formula, space group, case, method, relative energy of the rutile phase in the random-phase approximation [meV per atom], absolute value of the energy difference ΔE with respect to the rutile-type polymorph in the random-phase approximation [meV per atom]
IrSi2, Fm-3m, -, the RPA on a second structure type (on r2SCAN's orbitals), 251, 251
SrI2-type CaCl2, -, -, the RPA on a second structure type (on r2SCAN's orbitals), 3, 3
β-SrBr2, Fm-3m, type: rutile, the RPA on a second structure type (on r2SCAN's orbitals), 35, 35